First-principles data

cubic Mo (Im-3m), carbon interstitial (C(i)), energetically preferred site, C with 6 neighboring Mo | DFT-r2SCAN | shortest carbon-molybdenum distance: 1.95 Å | distance between the C atom and the closest Mo site of the perfect lattice: 1.58 Å